Simulation summary

| Crystal | Space group | Case | Functional | Remark | Result |
|---|---|---|---|---|---|
| BiSn4Ca2Sb3 | Pm, #6 | at p = 2 GPa | r²SCAN | doubtful | near-Fermi-level density of states (DOS, window half-width ≈ 0.2 eV) 0.339 states/eV per atom |
| ZnCu2SiTe3S | Pc, #7 | - | HSE | - | Zn-site bond length averaged over the 4 nearest neighbours 2.618 Å |
| Ba4P2S | Fd-3m, #227 | - | WC | - | calculated E_g 1.05 eV |
| Pb4P5N3 | R3 | - | r²SCAN | - | near-Fermi-level density of states (DOS, window half-width ≈ 0.4 eV) 0.335 states/eV per atom |